Simulation summary

crystal & space group & case & functional & remark & result \\
\hline
Cu3Au-type Pt$_3$Sn & - & -0.5% isotropic strain within the (111) plane & HISS+SOC & without LO-TO splitting & ω$_{max}$(Γ) 185 cm-1 \\
Rh2Ni2Mg3In & Fmmm & -3% biaxial strain in the (100) plane & PET-MAD-S 1.6 (machine-learned potential) & - & elastic strain energy 13.23 meV atom⁻¹; average in-plane stress (σ$_{xx}$ + σ$_{yy}$)/2 (tensile > 0) -4.524 GPa \\
Ca2ScRuO6 (calcium scandium ruthenium oxide) & Fm-3m, No. 225 & - & MACE-MPA-0 (machine-learned potential) & not the ground state & enthalpy of formation -2.52 eV per atom \\
Cu2ZnGeTe4 & I-42m & +1.5% uniaxial strain along [100] & SG4 & - & lowest zone-centre optic mode frequency (negative when imaginary) 46.76 cm-1 \\
ordered MgS$_{0.8}$Te$_{0.2}$ & R3m, rhombohedral & - & r2SCAN & - & V/N 24.6 Å³ per atom \\
TiGa & Pnma, orthorhombic & - & MS-PBEl & doubtful: it includes the strain energy of another functional's geometry & enthalpy of formation -0.48 eV per atom \\
ZrTi$_2$CuGa$_2$ & I4/mmm, tetragonal & - & MACE-MPA-0 (machine-learned potential) & - & Hill shear modulus 50.20 GPa; E$_{VRH}$ 131.5 GPa; C$_{11}$ 164.9 GPa; C$_{12}$ 76.03 GPa; C$_{13}$ 97.93 GPa; C$_{33}$ 163.7 GPa \\
CsO & Cmce & - & PBEsol & - & lowest zone-centre optic mode frequency (negative when imaginary) 35.91 cm-1; orientationally averaged electronic relative permittivity ε$_r$,∞ 3.394; long-wavelength index of refraction (isotropic average) 1.842 \\